Computed values

According to r2SCAN, Ti3Ni12Si (space group P4/mmm) has an interband part of Im ε(ω) at a photon energy of 0.5 eV of 26, an interband part of Im ε(ω) at a photon energy of 0.75 eV of 31, an interband part of Im ε(ω) at a photon energy of 1 eV of 44, an interband part of Im ε(ω) at a photon energy of 1.25 eV of 55, an interband part of Im ε(ω) at a photon energy of 1.5 eV of 53 and an interband part of Im ε(ω) at a photon energy of 2 eV of 36.
At the r2SCAN level, Ti6Al2Ge (space group P-62m) shows a maximum ρλ over the transport axes of 52.4 ×10⁻¹⁶ Ω m².
At the r2SCAN level, CaZn7O8 (space group P3m1) shows a V_zz at the Ca nucleus of 0.92 ×10²¹ V/m², an EFG asymmetry (Ca) of 0.00, a Ca quadrupolar coupling magnitude of 0.910 MHz and a highest nuclear quadrupole resonance frequency of calcium of 0.195 MHz.
According to r2SCAN, LaRhF6 (space group R-3) has a C15 of -10.8 GPa.